First-principles data

Within HSE06 ΔSCF on r²SCAN+rVV10 geometries, a C atom (bonded to 3 H and In; one of 3 alike) of intact adsorbed InMe3 on am-HfO2 with a surface OH concentration of 6.7 per nm² (adsorbate coverage of 0.84 per nm²) (remark: not checked against measurements; one small patch, and a learned potential made the glass) is found to have a core-level C 1s binding-energy shift (relative to C bonded to 3 H and In in gaseous InMe3) of -2.08 eV.
Within r²SCAN ΔSCF on r²SCAN+rVV10 geometries, a C atom (in C6H12; bonded to H and 2 C, and to Ru of the surface; C-C 1.49 to 1.54 Å, C-surface Ru 2.17 Å) of reacted 3-hexyne (turned into C6H11 (with H from the slab, on H and Ru)) on Ru(0001) fully covered with fcc-site H (adsorbate coverage of 0.99 per nm²) (remark: not checked against measurements; other products may be lower) is found to have a core-level C 1s binding-energy shift (relative to C bonded to 2 C in gaseous hexyne, after adding the adsorbate-free surface's work function) of -1.26 eV, an initial-state part of the C 1s shift (relative to C bonded to 2 C in gaseous hexyne, after adding the adsorbate-free surface's work function) of 2.06 eV and a final-state (screening) part of the C 1s shift (relative to C bonded to 2 C in gaseous hexyne, after adding the adsorbate-free surface's work function) of -3.32 eV.
A C atom (in C8H10O2Ru; bonded to 3 C and Ru; one of 2 alike) of reacted tricarbonyl(2,3-dimethylbutadiene)ruthenium (split into C8H10O2Ru (on Mo and O) and CO (on Mo)) on Mo(110)-(2×1)-O (θ = 1/2, 3-fold hollow sites) (adsorbate coverage of 0.89 per nm²) was studied in PBEsol ΔSCF on r²SCAN+rVV10 geometries (remark: not checked against measurements; other products may be lower), where its core-level C 1s binding-energy shift (relative to C bonded to 3 C and Ru in gaseous Ru(dmbd)(CO)3, after adding the adsorbate-free surface's work function) equals -1.01 eV.
A C atom (in C5H9N2, which has no bond to the surface; bonded to H, C and N; one of 2 alike) of reacted 1,3-dimethylimidazol-2-ylidene (turned into C5H9N2 (with H from the slab, with no bond to the surface)) on Si(100)-(2×1), with one OH and one H on each dimer, and every OH on the same side of the row (coverage 0.85 per nm²) was studied in r²SCAN ΔSCF on r²SCAN+rVV10 geometries (remark: not checked against measurements; other products may be lower; less sure, as electrons probably drifted into a level that the hole pulls down), where its core-level C 1s binding-energy shift (relative to C bonded to H, C and N in gaseous IMe) equals 0.81 eV and its final-state (screening) part of the C 1s shift (relative to C bonded to H, C and N in gaseous IMe) equals -1.14 eV.
A C atom (bonded to 3 H and C; one of 4 alike) of intact adsorbed SiH2(NEt2)2 on Si-terminated bare CoSi2(111) surface (outermost trilayer Si-Co-Si) (adsorbate coverage of 0.91 per nm²) was studied in RPBE ΔSCF on r²SCAN+rVV10 geometries (remark: not checked against measurements; partly dissociated, with a bond stretched by over 18%; at best metastable, as a reacted form is lower), where its core-level C 1s binding-energy shift (relative to C bonded to 3 H and C in gaseous SiH2(NEt2)2, after adding the adsorbate-free surface's work function) equals -0.54 eV.
A C atom (in C7H19HfN2O; bonded to 3 H and O) of the adsorbed product of the step O-Hf(NEtMe)3* + MeOH → O-Hf(NEtMe)2(OMe)* + HNEtMe (earlier: Hf(NEtMe)4 binds at O-H and loses NEtMe as HNEtMe) on α-cristobalite SiO2(101) with 4.9 Q³ silanols/nm² (adsorbate coverage of 0.61 per nm²) was studied in r²SCAN ΔSCF on r²SCAN+rVV10 geometries (remark: not checked against measurements; the product may have lower forms), where its core-level C 1s binding-energy shift (relative to C bonded to 3 H and O in gaseous MeOH) equals -0.87 eV, its initial-state part of the C 1s shift (relative to C bonded to 3 H and O in gaseous MeOH) equals 0.41 eV and its final-state (screening) part of the C 1s shift (relative to C bonded to 3 H and O in gaseous MeOH) equals -1.28 eV.
A C atom (in C4F5; bonded to 2 F and C) of reacted hexafluorobutadiene (split into C4F5 (on N) and F (on Si)) on Si3N4 (amorphous, 4.3 NH2 + 4.3 NH per nm²) (adsorbate coverage of 0.86 per nm²) was studied in HSE06 ΔSCF on r²SCAN+rVV10 geometries (remark: not checked against measurements; one small patch, and a learned potential made the glass; the surface is metastable, as it has a lower form; other products may be lower; less sure, as electrons probably drifted into a level that the hole pulls down), where its core-level C 1s binding-energy shift (relative to C bonded to 2 F and C in gaseous C4F6) equals -2.49 eV.
Within r²SCAN ΔSCF on r²SCAN+rVV10 geometries, a C atom (in C5HF6O2; bonded to 3 F and C; C-F 1.31 to 1.42 Å, C-C 1.57 Å) of reacted hexafluoroacetylacetone (enol) (split into C5HF6O2 (on Ga and O) and H (on O)) on bare (010) β-Ga2O3 (adsorbate coverage of 0.73 per nm²) (remark: not checked against measurements; the surface is metastable, as it has a lower form; other products may be lower; less sure, as electrons probably drifted into a level that the hole pulls down) is found to have a core-level C 1s binding-energy shift (relative to C bonded to 3 F and C in gaseous Hhfac, 1.34, 1.34, 1.34 and 1.52 Å from its heavy neighbours) of -0.98 eV and a final-state (screening) part of the C 1s shift (relative to C bonded to 3 F and C in gaseous Hhfac, 1.34, 1.34, 1.34 and 1.52 Å from its heavy neighbours) of -1.32 eV.